Computed values

calcium phosphide Ca$_{5}$P$_{3}$ [No. 140] | r²SCAN+rVV10 | 3p-projected electron count per P site in the occupied bands: 4.9 | barycentre of the filled part of the P 3p band referenced to the valence band edge E$_{v}$: -2.10 eV
Ba4AsS2 [Cmcm] | r²SCAN+rVV10 | 5p-projected electron count per Ba site in the occupied bands: 6.0 | barycentre of the filled part of the Ba 5p band referenced to the valence band edge E$_{v}$: -14.19 eV | 4s-projected electron count per As site in the occupied bands: 1.8 | barycentre of the filled part of the As 4s band referenced to the valence band edge E$_{v}$: -9.71 eV | 4p-projected electron count per As site in the occupied bands: 4.9 | barycentre of the filled part of the As 4p band referenced to the valence band edge E$_{v}$: -1.76 eV
Na4PbCe3S8 [R-3m] | r2SCAN | 4f-projected electron count per Ce site in the occupied bands: 1.1 | centre of gravity of the occupied Ce 4f states with respect to the Fermi energy: -0.63 eV
Ca-Sn-Bi compound Ca$_{5}$Sn$_{2}$Bi [No. 140] | r2SCAN | 5s-projected electron count per Sn site in the occupied bands: 1.6 | barycentre of the filled part of the Sn 5s band referenced to the valence band edge E$_{v}$: -7.22 eV | 5p-projected electron count per Sn site in the occupied bands: 4.1 | barycentre of the filled part of the Sn 5p band referenced to the valence band edge E$_{v}$: -1.73 eV | 6s-projected electron count per Bi site in the occupied bands: 1.9 | barycentre of the filled part of the Bi 6s band referenced to the valence band edge E$_{v}$: -10.79 eV
Sr$_{5}$Si$_{2}$Sb [No. 140] | r2SCAN | 3p-projected electron count per Si site in the occupied bands: 4.0 | barycentre of the filled part of the Si 3p band referenced to the valence band edge E$_{v}$: -1.58 eV | 5s-projected electron count per Sb site in the occupied bands: 1.8 | barycentre of the filled part of the Sb 5s band referenced to the valence band edge E$_{v}$: -9.14 eV | 5p-projected electron count per Sb site in the occupied bands: 4.9 | barycentre of the filled part of the Sb 5p band referenced to the valence band edge E$_{v}$: -2.32 eV
magnesium cobalt manganese oxide MgCoMn$_{3}$O$_{8}$ [No. 8] | r²SCAN+U | 3d-projected electron count per Co site in the occupied bands: 7.2 | barycentre of the filled part of the Co 3d band referenced to the valence band edge E$_{v}$: -2.71 eV | 3d-projected electron count per Mn site in the occupied bands: 4.8 | barycentre of the filled part of the Mn 3d band referenced to the valence band edge E$_{v}$: -4.90 eV | 2p-projected electron count per O site in the occupied bands: 5.0 | barycentre of the filled part of the O 2p band referenced to the valence band edge E$_{v}$: -3.95 eV
Np$_{2}$OF$_{8}$ [No. 71] | r²SCAN+rVV10 | 2p-projected electron count per F site in the occupied bands: 5.3 | barycentre of the filled part of the F 2p band referenced to the valence band edge E$_{v}$: -4.03 eV
lithium plutonium nitride LiPu$_{2}$N$_{3}$ [No. 71] | r2SCAN | 6d-projected electron count per Pu site in the occupied bands: 1.7 | barycentre of the filled part of the Pu 6d band referenced to the valence band edge E$_{v}$: -3.08 eV | 5f-projected electron count per Pu site in the occupied bands: 4.9 | barycentre of the filled part of the Pu 5f band referenced to the valence band edge E$_{v}$: -1.22 eV | 2p-projected electron count per N site in the occupied bands: 3.8 | barycentre of the filled part of the N 2p band referenced to the valence band edge E$_{v}$: -2.69 eV
strontium bismuth arsenide Sr$_{5}$Bi$_{2}$As [No. 62] | r²SCAN+rVV10 | 6s-projected electron count per Bi site in the occupied bands: 1.8 | barycentre of the filled part of the Bi 6s band referenced to the valence band edge E$_{v}$: -10.36 eV | 6p-projected electron count per Bi site in the occupied bands: 4.9 | barycentre of the filled part of the Bi 6p band referenced to the valence band edge E$_{v}$: -1.80 eV | 4s-projected electron count per As site in the occupied bands: 1.8 | barycentre of the filled part of the As 4s band referenced to the valence band edge E$_{v}$: -10.22 eV
Rb3Ce3USe8 [R-3m] | r²SCAN+rVV10 | 4p-projected electron count per Rb site in the occupied bands: 6.0 | barycentre of the filled part of the Rb 4p band referenced to the valence band edge E$_{v}$: -11.61 eV | 5d-projected electron count per Ce site in the occupied bands: 1.7 | 4f-projected electron count per Ce site in the occupied bands: 1.2 | barycentre of the filled part of the Ce 4f band referenced to the valence band edge E$_{v}$: -0.25 eV | 6d-projected electron count per U site in the occupied bands: 2.3
iron osmium chloride Fe$_{2}$OsCl$_{8}$ [No. 2] | r²SCAN+U+rVV10 | 3d-projected electron count per Fe site in the occupied bands: 6.2 | barycentre of the filled part of the Fe 3d band referenced to the valence band edge E$_{v}$: -3.71 eV | 5d-projected electron count per Os site in the occupied bands: 6.1 | barycentre of the filled part of the Os 5d band referenced to the valence band edge E$_{v}$: -3.32 eV | 3p-projected electron count per Cl site in the occupied bands: 5.4 | barycentre of the filled part of the Cl 3p band referenced to the valence band edge E$_{v}$: -3.22 eV
iron cobalt silicide FeCoSi [No. 164] | r2SCAN | 3d-projected electron count per Fe site in the occupied bands: 6.9 | centre of gravity of the occupied Fe 3d states with respect to the Fermi energy: -2.79 eV | 3d-projected electron count per Co site in the occupied bands: 8.0 | centre of gravity of the occupied Co 3d states with respect to the Fermi energy: -2.56 eV | 3p-projected electron count per Si site in the occupied bands: 3.0 | centre of gravity of the occupied Si 3p states with respect to the Fermi energy: -5.16 eV
zirconium cobalt phosphide Zr$_{3}$CoP$_{2}$ [No. 11] | r2SCAN | 4d-projected electron count per Zr site in the occupied bands: 3.2 | centre of gravity of the occupied Zr 4d states with respect to the Fermi energy: -2.45 eV | 3d-projected electron count per Co site in the occupied bands: 8.0 | centre of gravity of the occupied Co 3d states with respect to the Fermi energy: -2.10 eV | 3p-projected electron count per P site in the occupied bands: 3.7 | centre of gravity of the occupied P 3p states with respect to the Fermi energy: -4.45 eV
francium copper fluoride Fr$_{2}$CuF$_{8}$ [No. 139] | r2SCAN | 3d-projected electron count per Cu site in the occupied bands: 8.6 | barycentre of the filled part of the Cu 3d band referenced to the valence band edge E$_{v}$: -4.20 eV | 2p-projected electron count per F site in the occupied bands: 5.4 | barycentre of the filled part of the F 2p band referenced to the valence band edge E$_{v}$: -2.34 eV
Ce3Ir2B2N3 [I4/mmm] | r2SCAN | 5d-projected electron count per Ce site in the occupied bands: 1.7 | centre of gravity of the occupied Ce 5d states with respect to the Fermi energy: -3.20 eV | 4f-projected electron count per Ce site in the occupied bands: 1.1 | centre of gravity of the occupied Ce 4f states with respect to the Fermi energy: -0.72 eV | 5d-projected electron count per Ir site in the occupied bands: 7.8 | centre of gravity of the occupied Ir 5d states with respect to the Fermi energy: -3.51 eV
K6OCl3 [R-3c] | r²SCAN+rVV10 | 3p-projected electron count per K site in the occupied bands: 5.9 | barycentre of the filled part of the K 3p band referenced to the valence band edge E$_{v}$: -15.43 eV | 2p-projected electron count per O site in the occupied bands: 5.4 | barycentre of the filled part of the O 2p band referenced to the valence band edge E$_{v}$: -1.75 eV | 3p-projected electron count per Cl site in the occupied bands: 5.8 | barycentre of the filled part of the Cl 3p band referenced to the valence band edge E$_{v}$: -5.38 eV